Calculated properties

InGa4P2N2Sb [#44] by DFT (PBEsol) (remark: doubtful: the cell and its end members may not have kept one structure) → excess enthalpy over a mechanical mixture of Imm2 InGa4P4Sb and Imm2 InGa4N4Sb 109.3 meV/atom